Computed values

A neutral titanium-site vacancy (V_Ti) in orthorhombic SiTi [Cmmm] (32-atom cell) was studied in r²SCAN, where its average nearest-neighbor outward relaxation at the defect site equals -0.059 Å and its maximum host-atom displacement Δr_max equals 0.133 Å.
A neutral cobalt-site vacancy (V_Co) in rhombohedral Co3CrSi4 [R3] (32-atom cell) was studied in PBEsol, where its average nearest-neighbor outward relaxation at the defect site equals -0.037 Å and its maximum host-atom displacement Δr_max equals 0.153 Å.
A neutral Se vacancy (site 3 of 3) in W2SSe3 [P-3m1] (36-atom cell) was studied in PBE+D3(BJ), where its average nearest-neighbor outward relaxation at the defect site equals -0.057 Å and its maximum host-atom displacement Δr_max equals 0.064 Å.
Within PBE, a neutral Si vacancy in CaSi2 [P4332] (24-atom cell) is found to have an average nearest-neighbor outward relaxation at the defect site of -0.207 Å and a maximum host-atom displacement Δr_max of 0.364 Å.